Simulation summary

monoclinic SrCuMoN₃ (space group No. 14), spin-unpolarized / r2SCAN / atomic volume: 15.2 Å³ per atom
Pa2NiC2 (space group I4/mmm) / r2SCAN / atomic volume: 15.3 Å³ per atom